{"compound": "Fe5Co3Pd2", "space_group": "P4/mmm", "system": "(110) surface, 7.7 Å film", "method": "r²SCAN", "density of states within about 0.2 eV of the Fermi level [states/eV per atom]": 0.481, "largest spin moment on one atom [μB]": 3.423}
{"compound": "rhombohedral RhCoPt2", "space_group": "R-3m, no. 166", "system": "(11-20) facet, slab thickness = 5.4 Å", "method": "HSEsol", "density of states within about 0.2 eV of the Fermi level [states/eV per atom]": 0.393, "spin polarisation near the Fermi level [%]": -51.26, "largest spin moment on one atom [μB]": 2.408}
{"compound": "Mg2ZnSi", "space_group": "Amm2", "system": "(010) surface, 7.8 Å film", "method": "HSE", "density of states within about 0.2 eV of the Fermi level [states/eV per atom]": 0.362}
{"compound": "orthorhombic Zr2Zn3", "space_group": "Fdd2, no. 43", "method": "r2SCAN+rVV10", "density of states within about 0.2 eV of the Fermi level [states/eV per atom]": 0.865}
{"compound": "CaAuInGa", "space_group": "C2/m", "method": "GGA-PBEsol", "density of states within about 0.2 eV of the Fermi level [states/eV per atom]": 0.315}
{"compound": "YIr2P2", "space_group": "P4/nmm", "method": "GGA-PBEsol", "density of states within about 0.2 eV of the Fermi level [states/eV per atom]": 0.358}
{"compound": "Sr2Ni3", "system": "(110) slab, approximately 9 Å thick, with Ca on the outermost Sr sites", "method": "r²SCAN", "density of states within about 0.2 eV of the Fermi level [states/eV per atom]": 0.886}
{"compound": "cubic RhNi3", "space_group": "Pm-3m, no. 221", "system": "(111) facet, slab thickness = 6.2 Å", "method": "GGA-PBEsol", "density of states within about 0.2 eV of the Fermi level [states/eV per atom]": 1.688, "spin polarisation near the Fermi level [%]": -56.55, "largest spin moment on one atom [μB]": 0.864, "magnetocrystalline anisotropy (positive for an easy axis) [meV/atom]": 0.066, "magnetocrystalline anisotropy per area of the film (positive for an easy axis) [mJ/m²]": 0.580, "orbital moment of the most magnetic element [μB]": 0.046}
{"compound": "MgSc2Ir", "system": "(110) slab, film thickness ~9 Å, plane indexed on the ordered lattice, Ru replacing the outermost Ir atoms", "method": "GGA-PBEsol", "remark": "doubtful", "density of states within about 0.2 eV of the Fermi level [states/eV per atom]": 0.879}
{"compound": "FeRhNi2", "space_group": "I4/mmm", "system": "(100) surface, 7.1 Å film", "method": "r²SCAN", "density of states within about 0.2 eV of the Fermi level [states/eV per atom]": 0.673, "spin polarisation near the Fermi level [%]": -51.25, "largest spin moment on one atom [μB]": 3.362}
{"compound": "B2 LaTl", "system": "(110) facet, slab thickness = 5.5 Å", "method": "LDA", "density of states within about 0.2 eV of the Fermi level [states/eV per atom]": 1.036}
{"compound": "tetragonal TaW4Mo4", "space_group": "I4/mmm, no. 139", "method": "r²SCAN", "density of states within about 0.2 eV of the Fermi level [states/eV per atom]": 0.443}